Computed values

PBEsol predicts that a Va_{As}^0 center (site 3 of 5) in triclinic Al2As5Ga3 (P1, #1) (supercell size: 30 atoms) (remark: doubtful: the moment doesn't fit the electron count, so bands are partly filled on this k-mesh) has a total spin moment per cell of 0.778 μ_B and a largest single-site spin moment (m_max) of 0.057 μ_B.

PBE+D3(BJ) predicts that a Co_{In} center (next to 1 Ga and 3 Se) in trigonal Ga2In2SSe3 (P3m1, #156) (1 in every 8 substituted) has a total spin moment per cell of 2 μ_B and a largest single-site spin moment (m_max) of 1.698 μ_B.

LDA predicts that a Va_{In}^0 center (site 1 of 2) in rhombohedral InS (R3m, #160) (supercell size: 28 atoms) (remark: doubtful) has a total spin moment per cell of 0.000 μ_B and a largest single-site spin moment (m_max) of 0.000 μ_B.

PBE predicts that a neutral Zn vacancy (next to 3 S and 1 Se) in Zn2SSe (R3m) (28-atom cell) (remark: doubtful: the moment doesn't fit the electron count, so bands are partly filled on this k-mesh) has a total spin moment per cell of 0.521 μ_B and a largest single-site spin moment (m_max) of 0.076 μ_B.

r2SCAN+rVV10 predicts that a N_{O} center (site 10 of 12) in monoclinic Mo3O12W (Pm, #6) (8.33% N doping) has a total spin moment per cell of 1 μ_B and a largest single-site spin moment (m_max) of 0.659 μ_B.

r2SCAN gives a Va_{Ga}^0 center in a sheet of GaInS2 (supercell size: 36 atoms) (remark: doubtful: the moment doesn't fit the electron count, so bands are partly filled on this k-mesh) a total spin moment per cell of 0.557 μ_B and a largest single-site spin moment (m_max) of 0.031 μ_B.

rVV10 gives a Ge_{P} center (next to 1 Al and 3 In) in rhombohedral AlAs2In3P2 (R3m, #160) (25% Ge doping) (remark: doubtful) a total spin moment per cell of 0.002 μ_B and a largest single-site spin moment (m_max) of 0.001 μ_B.

PBEsol predicts that a Mg_{Al} center in diaspore (AlHO2) (Pnma, #62) (12.5% Mg doping) (remark: doubtful: the moment doesn't fit the electron count, so bands are partly filled on this k-mesh) has a total spin moment per cell of 0.831 μ_B and a largest single-site spin moment (m_max) of 0.158 μ_B.

PBE predicts that a Va_{Ga}^0 center (site 2 of 2) in rhombohedral AlGa2N4Sc (R3m, #160) ((0001)-oriented, in-plane biaxial strain of +0.8%, supercell size 32 atoms) (remark: doubtful: the moment doesn't fit the electron count, so bands are partly filled on this k-mesh) has a total spin moment per cell of 1.837 μ_B and a largest single-site spin moment (m_max) of 0.242 μ_B.

PBEsol gives a Va_{Mg}^0 center in monoclinic Cd2MgS2Se (Cm, #8) (-2.4% biaxial strain in the (11-20) plane of the ordered structure, 24-atom supercell) (remark: doubtful: the moment doesn't fit the electron count, so bands are partly filled on this k-mesh) a total spin moment per cell of 0.907 μ_B and a largest single-site spin moment (m_max) of 0.138 μ_B.

LAK predicts that an Al_{Sb}^0 center in cubic AlSb (F-43m, #216) (supercell size: 32 atoms) (remark: doubtful) has a total spin moment per cell of 0.242 μ_B and a largest single-site spin moment (m_max) of 0.016 μ_B.

HSEsol gives a Cd_{Fe} center in LiNbO3-type FeInO3 (25% Cd doping) (remark: not the ground state; doubtful: the run may have ended in a false, metastable or unconverged electronic or spin state) a total spin moment per cell of 12 μ_B.

PBEsol+D3(BJ) predicts that a Ga_{As}^0 center in orthorhombic AsGa3P2 (Imm2, #44) (supercell size: 30 atoms) (remark: doubtful) has a total spin moment per cell of 0.244 μ_B and a largest single-site spin moment (m_max) of 0.028 μ_B.

PBEsol gives a Zr_{Y} center (site 1 of 3) in trigonal LaO6Y3 (P3m1, #156) (1 in every 12 substituted) (remark: doubtful) a total spin moment per cell of 0.354 μ_B and a largest single-site spin moment (m_max) of 0.034 μ_B.

optB88-vdW predicts that a Li_{Mg} center in rhombohedral GaInMgO4 (R3m, #160) (1 in every 4 substituted) has a total spin moment per cell of 1 μ_B and a largest single-site spin moment (m_max) of 0.197 μ_B.

PBE predicts that a Cu_{Mg} center in cubic H3Mg3N (Pm-3m, #221) (1 in every 12 substituted) has a total spin moment per cell of 1 μ_B and a largest single-site spin moment (m_max) of 0.502 μ_B.

LDA gives N substituting for O (next to 1 W) in tetragonal WO3 (P4/ncc) (8.33% N) a total spin moment per cell of 1 μ_B and a largest single-site spin moment (m_max) of 0.205 μ_B.

PBE0 gives a Sb_{Sn} center in trigonal S4SnTi (P3m1, #156) (1 in every 4 substituted) (remark: doubtful) a total spin moment per cell of 0.500 μ_B and a largest single-site spin moment (m_max) of 0.099 μ_B.

r2SCAN predicts that a Va_{Al}^0 center (next to 4 As) in orthorhombic Al4As3P (Amm2, #38) (supercell size: 64 atoms) (remark: doubtful) has a total spin moment per cell of 3 μ_B.

PBEsol predicts that a Sb_{Si} center in tetragonal Ba3O5Si (I4/mcm, #140) (1 in every 4 substituted) has a total spin moment per cell of 1 μ_B and a largest single-site spin moment (m_max) of 0.223 μ_B.

PBEsol gives a N_{O} center (next to 1 Ga and 2 Sc) in monoclinic GaO3Sc (C2/m, #12) (16.7% N doping) a total spin moment per cell of 1 μ_B and a largest single-site spin moment (m_max) of 0.541 μ_B.

PBE predicts that a Va_{As}^0 center (next to 4 In) in trigonal AlAs3In2 (P3m1, #156) (supercell size: 24 atoms) (remark: doubtful: the moment doesn't fit the electron count, so bands are partly filled on this k-mesh) has a total spin moment per cell of 0.777 μ_B and a largest single-site spin moment (m_max) of 0.036 μ_B.

LDA gives a Bi_{Cd} center (site 2 of 3) in trigonal Cd3S4Se2Zn3 (P3m1, #156) (1 in every 9 substituted) (remark: doubtful: the moment doesn't fit the electron count, so bands are partly filled on this k-mesh) a total spin moment per cell of 0.777 μ_B and a largest single-site spin moment (m_max) of 0.294 μ_B.

PBEsol gives a Va_{Al}^0 center (site 1 of 3) in rhombohedral Al3InO6 (R3, #146) (supercell size: 40 atoms) a total spin moment per cell of 3 μ_B and a largest single-site spin moment (m_max) of 0.334 μ_B.

PBE predicts that a Nb_{Ta} center in orthorhombic CrO4Ta (Cmmm, #65) (1 in every 4 substituted) has a total spin moment per cell of 12 μ_B and a largest single-site spin moment (m_max) of 2.772 μ_B.

PBEsol predicts that Ce substituting for Y in Cs2AgYCl6 (Fm-3m) (1 in 4) has a total spin moment per cell of 1 μ_B and a largest single-site spin moment (m_max) of 0.991 μ_B.

HSE06 predicts that a Ge_{Al} center (site 1 of 3) in tohdite (Al5HO8) (1 in every 10 substituted) (remark: doubtful) has a total spin moment per cell of 0.500 μ_B and a largest single-site spin moment (m_max) of 0.098 μ_B.

WC predicts that a F_{O} center (next to 2 Zr) in tetragonal HfO4Zr (P-4m2, #115) (25% F doping) (remark: doubtful) has a total spin moment per cell of 0.102 μ_B and a largest single-site spin moment (m_max) of 0.051 μ_B.

PBEsol predicts that a Va_{Al}^0 center (4-fold site) in rhombohedral Al2CS (R3m, #160) (-2% biaxial strain in the (0001) plane of the ordered structure, 28-atom supercell) (remark: doubtful: the moment doesn't fit the electron count, so bands are partly filled on this k-mesh) has a total spin moment per cell of 0.899 μ_B and a largest single-site spin moment (m_max) of 0.223 μ_B.

LDA gives a Ga_{Se}^0 center in trigonal Ga4S3Se (P3m1, #156) ((0001)-oriented, in-plane biaxial strain of -0.8%, supercell size 32 atoms) (remark: doubtful) a total spin moment per cell of 0.000 μ_B and a largest single-site spin moment (m_max) of 0.000 μ_B.

HSE06 predicts that a Sn_{In} center (next to 1 In and 3 S) in trigonal GaIn3SSe3 (P3m1, #156) (ε_biaxial = -2%, strain plane (0001) in the ordered-cell basis, Sn doping level 8.33%) (remark: doubtful) has a total spin moment per cell of 0.496 μ_B and a largest single-site spin moment (m_max) of 0.020 μ_B.

WC gives a P_{O} center (site 3 of 8) in monoclinic Hf2O8TiV (Pm, #6) (1 in every 16 substituted) a total spin moment per cell of 1 μ_B and a largest single-site spin moment (m_max) of 0.859 μ_B.